Zn2WO4 [R3m, No. 160], nonmagnetic calculation; r2SCAN meta-GGA; crystallographic density Dx: 7.76 g/cm3; cohesive energy per atom: 4.94 eV atom⁻¹
Zr9C [Pc]; r2SCAN meta-GGA; crystallographic density Dx: 6.45 g/cm3; energy relative to competing phases: 25 meV/atom; cohesive energy per atom: 6.08 eV atom⁻¹; density of states at the Fermi level: 0.67 per eV per atom
ScF3 [P6322]; r2SCAN meta-GGA; crystallographic density Dx: 3.10 g/cm3; energy relative to competing phases: 18 meV/atom; cohesive energy per atom: 5.90 eV atom⁻¹ [observed: ScF3 (Pm-3m): density 2.5 g/cm³, cohesive energy 5.86 eV per atom (heats of formation)]
NiSiN2 [P42/mmc, No. 131]; r2SCAN meta-GGA; crystallographic density Dx: 5.04 g/cm3; cohesive energy per atom: 5.46 eV atom⁻¹